DFT results

r²SCAN+rVV10 gives the (10-13) surface of trigonal BiCs₃O in P3₁ (remark: may be polar) an E_surf of 0.30 J m⁻².
DFT-r2SCAN gives the (310) surface of zircon-type LuVO4 in I41/amd an E_surf of 0.85 J m⁻².
r²SCAN+rVV10 gives the (01-11) surface of SrPb2TeSe2 in P-3m1 an E_surf of 0.49 J m⁻².
DFT-r2SCAN gives the (112) surface of orthorhombic Rb₂BrClF₈ in Immm an E_surf of 0.15 J m⁻².